Simulation summary

* MgNi4P3 [No. 123]: r2SCAN intraband plasma frequency 4.82 eV, root-mean-square Fermi velocity 4.65 ×10⁵ m/s, ρ·λ 10.3 ×10⁻¹⁶ Ω m², minimum plasma energy ħω_p 3.86 eV, Drude plasma energy (maximum over directions) 5.23 eV, resistivity scaling figure of merit ρλ for the best axis 8.90 ×10⁻¹⁶ Ω m²
* La2BiO5 [No. 5]: r2SCAN convex hull distance ΔE_hull 109 meV per atom, atomization energy per atom 5.74 eV/atom, crystallographic density D_x 6.95 g/cm3, ΔE_f with SOC -2.644 eV/atom
* Mg2Pt3Zn [No. 164]: r2SCAN d_NN(Mg–Pt) 2.65 Å, d_NN(Pt–Zn) 2.68 Å
* SrPd2Au3 [No. 191]: r2SCAN d_NN(Pd–Au) 2.77 Å, d_NN(Sr–Pd) 3.20 Å
* Y7Ni2Zn [No. 127]: r2SCAN formation energy -0.23 eV/atom
* Mg3Au2In [No. 26]: r2SCAN intraband plasma frequency 5.90 eV, root-mean-square Fermi velocity 9.81 ×10⁵ m/s, ρ·λ 14.5 ×10⁻¹⁶ Ω m², minimum plasma energy ħω_p 5.35 eV, Drude plasma energy (maximum over directions) 6.60 eV, resistivity scaling figure of merit ρλ for the best axis 12.0 ×10⁻¹⁶ Ω m²
* FeAlIrO6 [P-31c]: HSE06 calculated VBM–CBM gap 1.04 eV
* SrZn2Si2 [No. 11]: r2SCAN dip position in the reflection spectrum 740 nm, dip reflectivity R_dip 48 %